Task: estimate the a mean-field microkinetic model on optB88-vdW//rev-vdW-DF2 (worse than guessing on published processes) result for RhSi deposition by thermal ALD on (011)-oriented, silicon-terminated RhSi (isostructural with MnP, b < a < c) exposed to cyclopentadienylbis(ethene)rhodium and then SiH3N(CH3)2 in each cycle (doses: 10 Pa for 2 s then 100 Pa for 10 s, with 5 s purges) (remark: this model missed its lab check; the model has no sink for the precursor's carbon, so any that stays limits growth; self-limited growth, with solid C favoured).
Answer: net Rh GPC at 300 °C 1.1 atoms/nm² and net Si GPC at 300 °C 1.4 atoms/nm²

Q: What does a mean-field microkinetic model on rev-vdW-DF2 (worse than guessing on published processes) give for thermal ALD Rh on Rh(111), pulse sequence [RhCl(PF3)2]2 → O2 (doses: 10 Pa for 2 s then 100 Pa for 10 s, with 5 s purges) (remark: this model missed its lab check; no growth of Rh, with solid RhO2 favoured; that may be false, as this functional puts deposition too far uphill)?
A: The net Rh GPC at 200 °C is 0.00 atoms/nm², the net Rh GPC at 300 °C is 0.00 atoms/nm² and the net Rh GPC at 400 °C is 0.00 atoms/nm².